According to HSE06, interstitial F in amorphous Ga-Zn oxide (Ga:Zn = 1:5) (mean over 5 sites with 3 Zn around the defect's anion, Fermi level at the conduction band minimum, against ½F2) (remark: a learned potential made the glass; not checked against measurements) has a formation energy (charge -1) of -3.49 eV. At the DD-r2SCAN level, zinc-site rhodium (Rh<sub>Zn</sub>) in zinc(II) oxide (ZnO) (total spin moment of 1 μB in the +2 charge state and 2 μB in the +1 charge state) (remark: such barriers missed their lab check, and real ones can be far lower) shows a Marcus capture barrier (electron capture at charge +2) of 0.41 eV and a Marcus capture barrier (hole capture at charge +1) of 0.00 eV. According to CCSD(T)//ωB97X-D3(BJ), the gas-phase dissociative electron attachment e⁻ + TiOBr2 → TiOBr⁻ + Br (remark: not checked against measurements; some of this molecule's thresholds have a large triples correction) has a thermochemical threshold energy at 0 K of 2.47 eV. According to harmonic transition-state theory on optB88-vdW//rev-vdW-DF2, the reaction Mo((CH3)3CN)(N(CH3)2)2* → Mo(N(CH3)2)2* + (CH3)3CN* on Si-terminated tetragonal MoSi2(112) (remark: the same calculation in rev-vdW-DF2 missed its lab check on barriers; the barrier may be far too high, as the path may not begin at the reactant's lowest pose) has a log10 of the forward rate constant in s⁻¹ (200 °C) of 3.3, a log10 of the forward rate constant in s⁻¹ (300 °C) of 5.0, a log10 of the forward rate constant in s⁻¹ (400 °C) of 6.2 and a log10 of the backward rate constant in s⁻¹ (300 °C, per site at unit coverages) of -2.0. At the r2SCAN+rVV10 level, Co-doped polar orthorhombic HfO<sub>2</sub> (Pca2₁) with Co on 3.12% of cation sites and charge-compensating vacancies on 1.56% of O sites (σ = 0, Hf<sub>31</sub>CoO<sub>63</sub> SQS (one configuration), monodomain, direction 1 = longest axis, direction 3 = +P defined from the fluorite structure) (remark: not checked against measurements) shows an elastic constant C44 of 91 GPa, an elastic constant C55 of 90 GPa and an elastic constant C66 of 130 GPa. At the harmonic transition-state theory on r2SCAN+rVV10//rev-vdW-DF2 level, the reaction Rh(acac)(cod)* → Rh(cyclo[CH2CH2CHCHCH2CHCHCH])(acac)* + H* on Rh(111) precovered with 5.7 NH per nm² (1.57 nm² cell, acac: acetylacetonate, cod: 1,5-cyclooctadiene) (remark: the same calculation in rev-vdW-DF2 missed its lab check on clean surfaces' barriers; the slab's lower magnetic state isn't used; may be too fast, as any rise to the separated fragments isn't counted) shows a log10 of the forward rate constant in s⁻¹ (200 °C) of 1.4, a log10 of the forward rate constant in s⁻¹ (300 °C) of 3.0, a log10 of the forward rate constant in s⁻¹ (400 °C) of 4.2 and a log10 of the reaction probability per collision from the gas (300 °C, if the layer doesn't block it) of -2.3. According to r2SCAN+rVV10//rev-vdW-DF2, the reaction Ir(CH<sub>2</sub>CHCH<sub>2</sub>)<sub>2</sub>* + O* → Ir(CH<sub>2</sub>CHCH<sub>2</sub>)* + CH<sub>2</sub>CH(CH<sub>2</sub>)O* on the Ir(211) surface (remark: this method puts whole depositions too far uphill) has a reaction energy (each species adsorbed separately) of 0.84 eV. According to RPBE, the (1 1 -2 10)[1-100] symmetric tilt grain boundary in hcp Ru (remark: the same calculation in r2SCAN missed its lab check) has a grain boundary energy of 1.916 J/m². According to r²SCAN, calcium fluoride (CaF<sub>2</sub>) [Fm-3m, #225] (C1 fluorite lattice, fully relaxed shear along [11-2] on the (111) plane) (remark: past the first instability in r2SCAN) has a distance between the Ca-F neighbours that the load stretches most (at 28% shear strain) of 2.790 Å. According to r²SCAN, Dy-doped polar orthorhombic HfO<sub>2</sub> (Pca2₁) with Dy on 12.5% of cation sites and charge-compensating vacancies on 3.12% of O sites (zero stress, single Hf<sub>28</sub>Dy<sub>4</sub>O<sub>62</sub> SQS, homogeneous polarization switching via the tetragonal phase) (remark: not checked against measurements) has a switching barrier of 43.5 meV per formula unit, an energy of the reversed state relative to the start, with the dopants left in place of 37.4 meV per formula unit and a spontaneous polarization (half the charge switched along c) of 36.6 μC/cm². At the TASK level, V_O near the a-HfO<sub>2</sub>/1L-WSe<sub>2</sub> interface (depth in a-HfO<sub>2</sub> = 2.0 Å, relative to interface 1) (remark: one site in one model; shallow levels aren't counted; the defect moves or rebonds away from this site; includes a wider rearrangement of the stack; a lower structure may be missing) shows a stable charge across the gap of monolayer WSe2 of 2 e. According to r²SCAN, SnO<sub>2</sub> (space group P42/mnm) with 2.08% of the Sn atoms replaced by Sb (5.7×10²⁰ cm⁻³) (neutral dopants in a periodic supercell, undoped r2SCAN lattice parameters, without SOC) (remark: the same calculation in HSE06 missed its lab check) has a calculated change in the band gap (undoped host with as many electrons in jellium) of -0.003 eV, a rise of the absorption edge (undoped host with as many electrons in jellium) of 1.026 eV, an optical effective mass (undoped host with as many electrons in jellium) of 0.344 m_e and a unscreened plasma energy (undoped host with as many electrons in jellium) of 1.52 eV. At the rev-vdW-DF2 level, an adlayer of atomic N on N-terminated ε-TaN(10-11) (surface cell area 1.12 nm²) (remark: the surface itself rearranges) shows a work function (7.1 per nm²) of 5.77 eV, a mean Bader charge per adsorbate (7.1 per nm²) of -1.26 e, a work function (10.7 per nm²) of 5.72 eV and a mean Bader charge per adsorbate (10.7 per nm²) of -1.10 e. At the r2SCAN+SOC level, LiMgAuSn [F-43m] (r2SCAN structure) (remark: the lattice has imaginary phonons at 295 K in one or more functionals) shows a product ρλ of resistivity and mean free path (constant mean free path) of 34.3 ×10⁻¹⁶ Ω m². According to r²SCAN, an O atom (bonded to 4 Ga; 3.35 Å from the defect) at an O vacancy holding one H (charge +1; as H on metal; the missing O was bonded to 3 Ga; nearest metals Ga at 1.7 Å, Ga at 2.5 Å, Ga at 2.6 Å, Ga at 3.6 Å and Ga at 3.6 Å) in Ga<sub>2</sub>O<sub>3</sub> in the amorphous phase (remark: not checked against measurements; a learned potential made the glass; includes a lasting rearrangement of the glass; without the cell's charged background, about 0.2 eV higher per unit of positive charge; with the core hole its sign may differ) has an initial-state O 1s binding-energy shift (relative to its element's mean in the defect-free film) of 0.04 eV and an initial-state O 1s binding-energy shift (relative to the same atom without the defect) of -0.05 eV. At the LAK on r2SCAN geometries level, an O atom (bonded to 2 In and 1 Ga; 3.42 Å from the defect) at an O vacancy holding one H (charge -1; as H on metal; the missing O was bonded to 2 In, 1 Ga and 1 Zn; nearest metals Ga at 1.7 Å, Zn at 2.6 Å, In at 2.6 Å, In at 3.0 Å and Zn at 3.4 Å) in low-density amorphous InGaZnO<sub>4</sub> (4.75 g/cm³) (remark: such values missed their lab check; a learned potential made the glass; it may ionize in a larger cell; metals trap two of the electrons, and in HSE06 such forms are almost never as stable as charge +1; includes a lasting rearrangement of the glass) shows a quadrupole coupling C_Q of ¹⁷O of 4.63 MHz. According to r²SCAN, the nitrogen-gallium pair (N<sub>O</sub>–Ga<sub>Si</sub>) in alpha-quartz silicon dioxide (charge 0, C1 symmetry, atom: the defect's N, with 1 Si and 1 Ga as neighbours) has an on-site force constant (stiffest axis, with all other atoms held) of 29.2 eV/Å², an on-site force constant (middle axis, with all other atoms held) of 5.46 eV/Å² and an on-site force constant (softest axis, with all other atoms held) of 3.63 eV/Å². At the PBEsol level, the fcc Ir/fcc Al (111) interface (layers bottom-up, max. strain 1.9%, close-packed directions parallel) (remark: the same calculation in r2SCAN missed its lab check; an idealized interface) shows a work of adhesion (between the lower Ir and the upper Al) of 5.20 J/m². According to HSE06, interstitial H near the interface of pseudomorphic Al0.25Ga0.75N on GaN(0001) (2.5 Å into the GaN from interface 2, the N face, (000-1), of GaN against Al0.25Ga0.75N, bonded to 1 N at charge +1, bonded to 3 Ga at charge -1) (remark: one site in one model; this method missed its lab check) has an effective correlation energy U (charge 0) of -1.72 eV. At the B3LYP-D4/C-PCM level, the second intermediate in the aqueous cleavage of the Si-O bond of Si(NHSiH3)(OSiH3)(OH)-OSiH3 (a cluster model of silicon oxynitride) by water (helped by H3PO4) (3 further explicit waters, etchant at 1 mol/L, associative path; at this point: adduct) shows a Si-O distance (bond to the leaving group) of 1.649 Å. At the HSE06 level, boron-site silver (Ag<sub>B</sub>) in hexagonal boron nitride (remark: this charge state isn't settled) shows a distance from the Ag atom to its nearest neighbour, N (charge -2) of 2.14 Å and a displacement of the Ag atom from the lattice site (charge -2) of 1.09 Å. According to r2SCAN on r2SCAN+rVV10 geometries, a C atom (bonded to 3 H and C) of intact adsorbed EtSH on pristine TiN (100) facet (at a coverage of 0.86/nm²) has a Bader charge of C (ground state) of 0.03 e. At the ωB97M-V//ωB97X-D3(BJ) level, gaseous W(OH)⁻ (anion of: hydroxotungsten) shows a ground-state spin multiplicity of 5. According to LDA, monoclinic (P21/c) ZrO2 with Y on 3.12% of the cation sites and Ta on 3.12% of the cation sites (stress-free, one quasi-random Zr30YTaO64 cell) (remark: not checked against measurements) has an energy relative to the polar Pca21 phase of -37.1 meV per formula unit.